Q: What does DSH give for Ga2MoWO8F2 (space group P-4m2) (+1.6% uniaxial strain along [100], other dimensions held)?
A: The theoretical band gap is 6.64 eV.